| compound | case | theory | remark | O 1s binding energy shift in the initial-state approximation, relative to the O mean in the pristine film [eV] | initial-state O 1s core-level binding energy shift relative to the same atom in the defect-free structure [eV] |
|---|---|---|---|---|---|
| low-density a-InGaZnO4 model with ρ = 5.24 g·cm⁻³ | O atom (bonded to 2 In and 1 Zn; 3.50 Å from the defect) at an O vacancy holding one H (charge +1; as H on metal; the missing O was bonded to 1 In, 1 Ga and 1 Zn; nearest metals Ga at 1.5 Å, Zn at 2.4 Å, In at 3.3 Å, Zn at 3.4 Å and Zn at 3.4 Å) | DFT-r2SCAN | not checked against measurements; a learned potential made the glass; without the cell's charged background, about 0.2 eV higher per unit of positive charge; with the core hole its sign may differ | -0.28 | -0.08 |